TiMo3Se3Te5 (P1, no. 1), neutral vacant tellurium site (site 1 of 5), 24-atom supercell, referenced to the pure elements by PET-OMAD-S (machine-learned potential) (remark: doubtful: it includes the strain energy of another functional's geometry) → defect formation enthalpy ΔHf 2.85 eV
Mg3Y3RhPd2 (P-62m, no. 189), (10-10) slab, 19.0 Å thick film by r²SCAN → surface energy 1.17 J m-2
Ca2MgAu (P4/mmm, no. 123) by r2SCAN+SOC → ΔEf -0.46 eV/atom
Pd2Cu7 (P-31m, no. 162) by r²SCAN → mean atomic volume 12.4 Å^3/atom
Ag2GaAlO4 (I-4, no. 82) by PBEsol → ΔEf -1.56 eV/atom
BaRhBiO6 (P312, no. 149), neutral rhodium self-interstitial, periodic cell with 27 atoms by r2SCAN+D3(BJ) → computed max. energy gap near EF 0.933 eV, computed energy gap between occupied and unoccupied states 0.000 eV
Cs4CrTe4 (I-42m, no. 121) by GAM → directionally averaged hole effective mass (harmonic mean) 2.324 mₑ, largest on-site spin moment 2.885 Bohr magnetons
Ag3AsS4 (Pmn21), (100) surface, 3.9 Å film by PBEsol → electron affinity 4.11 eV